DFT results

## cubic Co(001) surface [Fm-3m], film thickness 5.2 Å
PBEsol results
net magnetic moment μ: 1.81 μB/atom

## tetrataenite (FeNi), (110) facet, film thickness 7.0 Å
r2SCAN results
net magnetic moment μ: 1.87 μB/atom